Calculated properties

aluminum hydride (AlH₃) in R3̄c; rev-vdW-DF2 (remark: not checked against measurements); Gibbs free energy of formation at 200 °C from solid Al and H₂ gas at 1 bar (harmonic approximation): 0.206 eV/atom; Gibbs free energy of formation at 300 °C from solid Al and H₂ gas at 1 bar (harmonic approximation): 0.259 eV/atom; Gibbs free energy of formation at 400 °C from solid Al and H₂ gas at 1 bar (harmonic approximation): 0.312 eV/atom